Computed values

According to DFT-r2SCAN, VMnFeSi in F-43m has a V 3d PDOS at E_F (states/eV/V atom) of 0.080, a Mn 3d PDOS at E_F (states/eV/Mn atom) of 0.083, a Fe 3d PDOS at E_F (states/eV/Fe atom) of 0.082 and a Si 3p PDOS at E_F (states/eV/Si atom) of 0.002.
According to DFT-r2SCAN, Ta4Ru2N in Fd-3m has a Ta 5d PDOS at E_F (states/eV/Ta atom) of 0.26, a Ru 4d PDOS at E_F (states/eV/Ru atom) of 0.32 and a N 2p PDOS at E_F (states/eV/N atom) of 0.030.